Calculated properties

When Fe2RuGe (iron ruthenium germanide) in Pmmm is calculated with r2SCAN, the Fe 3d partial density of states at the Fermi level per eV per Fe atom is 0.48, the Ru 4d partial density of states at the Fermi level per eV per Ru atom is 0.58, the Ge 4s partial density of states at the Fermi level per eV per Ge atom is 0.029 and the Ge 4p partial density of states at the Fermi level per eV per Ge atom is 0.18.

When Sc3ZrRu in C2/m is calculated with r2SCAN, the computed Eg is 0.00 eV.

We ran r2SCAN on the Sc-Ni-Al compound ScNiAl3 in Pnma and found that its E_f is -0.58 eV per atom.

When BaPdZnAl in R3m is calculated with r2SCAN, the volume per atom is 24.9 Å³/atom.

When GaAsO4 in I41md is calculated with r2SCAN, the mean atoms-in-molecules (AIM) basin volume for Ga is 6.7 Å^3, the mean atoms-in-molecules (AIM) basin volume for As is 6.1 Å^3 and the mean atoms-in-molecules (AIM) basin volume for O is 11.1 Å^3.

When the Mn-Pd-Ag compound MnPd2Ag in P4/mmm is calculated with r2SCAN, the shortest Mn–Pd bond length is 2.66 angstrom and the shortest Pd–Ag bond length is 2.84 angstrom.

We ran r2SCAN on Fe3Al in Immm and found that its mean atoms-in-molecules (AIM) basin volume for Fe is 13.6 Å^3 and its mean atoms-in-molecules (AIM) basin volume for Al is 8.0 Å^3.

When C14H18Br2N2S2 in P-1 is calculated with r²SCAN+rVV10, the computed smallest direct gap is 2.42 eV.

When Sc6C2I11 in P-1 is calculated with r²SCAN+rVV10, the distance between nearest carbon atoms is 1.41 angstrom, the shortest Sc–C bond length is 2.06 angstrom and the shortest Sc–I bond length is 2.80 angstrom.

When Ca2Pd7InP3 (calcium palladium indium phosphide) in I-4m2 is calculated with r2SCAN, the Ca 3d partial density of states at the Fermi level per eV per Ca atom is 0.20, the Pd 4d partial density of states at the Fermi level per eV per Pd atom is 0.33, the In 5s partial density of states at the Fermi level per eV per In atom is 0.043, the In 5p partial density of states at the Fermi level per eV per In atom is 0.37 and the P 3p partial density of states at the Fermi level per eV per P atom is 0.49.

We ran r2SCAN on Zr6GaSn2 in P-62m and found that its mean atoms-in-molecules (AIM) basin volume for Zr is 18.8 Å^3, its mean atoms-in-molecules (AIM) basin volume for Ga is 24.6 Å^3 and its mean atoms-in-molecules (AIM) basin volume for Sn is 31.4 Å^3.

When the Ba-Pd-Bi compound Ba3PdBi2 in Pnma is calculated with r²SCAN+rVV10, the volume per atom is 37.3 Å³/atom.

When Sc3CuO (scandium copper oxide) in P4/mbm is calculated with r2SCAN, the shortest Sc–O bond length is 2.18 angstrom and the shortest Sc–Cu bond length is 2.78 angstrom.

When C18H12ClN5 in P-1 is calculated with r²SCAN+rVV10, the convex hull distance ΔE_hull is 285 meV atom⁻¹, the atomisation energy per atom is 5.28 eV per atom and the D_calc is 1.49 g/cc.

When Ca2ZrPt3Ge4 (calcium zirconium platinum germanide) in P-4m2 is calculated with r2SCAN, the ρλ figure of merit along the worst transport axis is 68.6 ×10⁻¹⁶ Ω m².

When Sr4AsCl5 in C2/m is calculated with r²SCAN+rVV10, the EFG tensor eigenvalue Vzz for As is -2.18 ×10²¹ V/m², the (Vxx − Vyy)/Vzz at the As site is 0.80, the magnitude of e²qQ/h at the As site is 16.4 MHz and the highest nuclear quadrupole resonance frequency of arsenic is 9.04 MHz.